Computed values

Within HSE12, Hf2S8SnZr in #12 is found to have a mean electron mass of 0.54 electron masses.
A neutral Br vacancy in vacancy-ordered double perovskite Cs2TeBr6 in Fm-3m (36-atom cell, from the pure elements) was studied in HSE06 (remark: doubtful: it includes the strain energy of another functional's geometry), where its defect formation energy equals 1.44 eV.
Within r²SCAN, a (100) film of TiVAl2 (about 8 Å thick ({110} on the underlying tetragonal axes), with Tl for the outermost Al) (remark: doubtful) is found to have a density of states within about 0.2 eV of the Fermi level of 0.740 states/eV per atom, a spin polarisation near the Fermi level of -17.05 % and a largest spin moment on one atom of 1.889 μB.
Within GGA-PBEsol, CsIrS2 in #194 is found to have a calculated widest gap near the Fermi level of 1.141 eV and a calculated gap between filled and empty levels of 1.141 eV.
Indium at the zinc position (In_Zn) in N12OP6Zn4 in #217 (1 in 8) was studied in HSE06, where its calculated widest gap near the Fermi level equals 2.166 eV, its calculated gap between filled and empty levels equals 1.280 eV, its net spin moment of the cell equals 1 μB and its largest spin moment on one atom equals 0.188 μB.
A neutral Sn-on-Nb antisite (14-fold site) in Nb6FeSn2 in P31m (27-atom cell, from the pure elements) was studied in GGA-PBEsol, where its defect formation energy equals 0.32 eV.
Within LDA, a neutral phosphorus-site vacancy (V_P) in Fe3Mg2P in #166 (24-atom cell) (remark: not the ground state) is found to have a density of states within about 0.4 eV of the Fermi level of 0.989 states/eV per atom, a spin polarisation near the Fermi level of -39.08 %, a net spin moment of the cell of 20.85 μB and a largest spin moment on one atom of 1.989 μB.
A neutral selenium-on-sulfur antisite defect (Se_S) (site 3 of 3) in S5Se3Zn8 in #25 (32-atom cell) was studied in PBEsol+D3(BJ), where its calculated widest gap near the Fermi level equals 1.774 eV and its calculated gap between filled and empty levels equals 1.774 eV.
Within HSE06, PtSi2Ti (100) in #31 (10.0 Å film) is found to have a calculated band gap of 0.00 eV.
Within HSE06, silicon at the arsenic position (Si_As) (next to 1 Ga and 3 In) in As5BGa2In2 in #160 (20% Si) is found to have a density of states within about 0.4 eV of the Fermi level of 0.129 states/eV per atom.
A neutral Co-on-Cr antisite in Cr3Co in Pm-3n (32-atom cell, Cr-rich) was studied in r²SCAN (remark: doubtful), where its defect formation energy equals -1.05 eV.
Within BEEF-vdW, V2Pt2S3Se5 in P1 is found to have a largest spin moment on one atom of 1.124 μB.